Simulation summary

GAM predicts that In3Ga5P2As6 in R3m (+3.6% shear strain between [1-100] and [0001]) (remark: doubtful: the gap is so narrow that the bands may be crossed or inverted) has a calculated bandgap of 0.10 eV. hybrid DFT (HSE06) gives Pd3Ag in Pm-3m (-1.5% biaxial strain in the (001) plane) a mean atomic volume of 15.4 Å³ per atom. DFT-PBEsol gives MgNiCuZn in F-43m (at 5 GPa) a lowest q = 0 optical phonon frequency ν_opt (minus sign if imaginary) of 153.9 cm^-1. In the lab, unstrained PbSe (Fm-3m) shows a band gap of 0.28 eV (300 K). DFT-PBEsol predicts that rock-salt lead monoselenide (ε = -3.6% along [111], all other strain components zero) has a calculated bandgap of 0.00 eV. DFT-PBEsol predicts that MgHg2S3 in #156 (remark: doubtful: the gap is so narrow that the bands may be crossed or inverted) has a calculated smallest direct gap of 0.136 eV. optB86b-vdW gives InAl2 in #139 (remark: doubtful: it includes the strain energy of another functional's geometry) an enthalpy of formation of 0.13 eV/atom. r2SCAN+rVV10 gives TiPt5P in #123 (shear strain of +0.75% between the [110] and [001] directions) a DOS within ~0.2 eV of EF of 0.567 states/eV per atom, a strain-induced change in total energy of 0.165 meV atom⁻¹ and a shear stress component of 0.465 GPa. optB88-vdW predicts that WMo2Se2Te4 in P3m1 (+1% biaxial strain in the (0001) plane) has a strain-induced change in total energy of 2.515 meV atom⁻¹ and an average in-plane normal stress (+ tensile, − compressive) of 1.539 GPa.